Calculated properties

rev-vdW-DF2 gives CHOH adsorbed on Ir(111) precovered with 2.9 PF3 per nm² (1.03 nm² cell) a smallest bond length between C of the adsorbate and Ir of the surface of 1.91 angstrom, an adsorbate C–H bond length of 1.10 angstrom, an adsorbate C–O bond length of 1.31 angstrom and an adsorbate O–H bond length of 0.99 angstrom.